DFT results

r2SCAN with HSE06's shift run on glassy Si-P-Zn-Y-O (cation ratio Si:P:Zn:Y = 63:21:9:7) (remark: a learned potential made the glass) finished: calculated Tauc optical gap = 6.59 eV, refractive index (633 nm) = 1.525
r2SCAN with HSE06's shift run on glassy Hf-Al-Zr-O (cation ratio Hf:Al:Zr = 62:27:11) (remark: a learned potential made the glass) finished: calculated Tauc optical gap = 5.50 eV, refractive index (633 nm) = 2.039
r2SCAN with HSE06's shift run on amorphous Hf50Y50 oxynitride with 35% N (remark: a learned potential made the glass) finished: calculated Tauc optical gap = 3.45 eV, refractive index (633 nm) = 2.279
r2SCAN with HSE06's shift run on glassy Al-Zr-Ti-O (cation ratio Al:Zr:Ti = 63:22:15) (remark: a learned potential made the glass) finished: calculated Tauc optical gap = 4.43 eV, refractive index (633 nm) = 1.926
r2SCAN with HSE06's shift run on glassy Te-Ge-Si (29 at.% Ge and 14 at.% Si, balance Te) (remark: a learned potential made the glass; this method failed a lab check: Tauc gap, between like materials) finished: calculated Tauc optical gap = 0.739 eV
r2SCAN with HSE06's shift run on glassy (Zr₀.₇₇Ti₀.₂₃)O₂ (remark: a learned potential made the glass) finished: calculated Tauc optical gap = 4.43 eV, refractive index (633 nm) = 2.276
r2SCAN with HSE06's shift run on amorphous As41Ge18Te41 (remark: a learned potential made the glass; this method failed a lab check: Tauc gap, between like materials) finished: calculated Tauc optical gap = 0.701 eV